Computed values

With TASK, we obtain for a neutral Se-on-Ti antisite (3-fold site) in Ti5B2Se (I4/mcm) (32-atom cell) a density of states within about 0.4 eV of the Fermi level of 0.739 states/eV per atom.
With LDA, we obtain for GaAl2P2Sb (100) (I-4m2, #119) (4.0 Å film) an ionization potential of 5.1 eV.
With PET-OMAD-S (machine-learned potential), we obtain for La substituting for Sr in SrCoGa5 (P4/mmm) (1 in 4) a substitution energy of -1.0 eV.
With rVV10, we obtain for a sheet of LuHCl (R-3m) (3 layers) a density of states within about 0.2 eV of the Fermi level of 0.145 states/eV per atom.
With HSE06, we obtain for Zr3Ru2Si4 (010) (C2/m, #12) (8.0 Å film) a density of states within about 0.2 eV of the Fermi level of 0.443 states/eV per atom.
Calculations on cadmium incorporated on the indium sublattice (Cd_In) in ZrRhNiIn (F-43m, #216) (1 in 8) with r2SCAN yield a lattice constant a of 6.387 Å, a mean distance from the doped site to its 8 nearest neighbours of 2.783 Å and a change in volume per atom of -0.172 %.
Calculations on a neutral B interstitial in La2Rh3Ge (R-3m) (24-atom cell, from the pure elements) with HSE06 (remark: doubtful: it includes the strain energy of another functional's geometry) yield a defect formation energy of 1.8 eV.
Calculations on a two-dimensional crystal of vanadium(III) chloride (VCl3) (P-31m, #162) (2 layers) with r2SCAN+D3(BJ) yield an ionization potential of 6.6 eV.
Calculations on Sn substituting for Si in CrB-type YSi (Cmcm) (1 in 16) with r2SCAN+D3(BJ) yield a substitution energy of 0.5 eV.
With HISS, we obtain for Na2ZnPH (100) (P2_1/m, #11) (17.9 Å film) a computed smallest direct gap of 1.816 eV.
Calculations on Ti3Ru2Sn3 (10-10) (P-62m, #189) (18.8 Å film) with HSE06 yield a computed band gap of 0.0 eV.
Calculations on Fr3RbCu3Ag (Fmmm, #69) with PET-MAD-S 1.6 (machine-learned potential) yield a transverse speed of sound in a polycrystal of 0.968 km/s and an elastic Debye temperature of 93.65 K.
Calculations on a (110)-oriented slab of CaMgYZn (about 10 Å thick, with Ba for the outermost Ca) with HSE06 yield a work function of 2.8 eV.
Calculations on a neutral palladium antisite on the titanium site (Pd_Ti) (6-fold site) in Ti10PdSb5 (C2, #5) (32-atom cell, from the pure elements) with r2SCAN+D3(BJ)-ATM yield a defect formation energy of 0.7 eV.
With MACE-MPA-0 (machine-learned potential), we obtain for Rb2VF2Br4 (I4/mmm, #139) a lowest optical phonon at the zone centre (negative if imaginary) of -25.96 cm⁻¹.
Calculations on La2Ir2Ni (C2/m, #12) with r2SCAN yield a lattice constant a of 7.104 Å, a lattice constant b of 8.657 Å and a lattice constant c of 4.278 Å.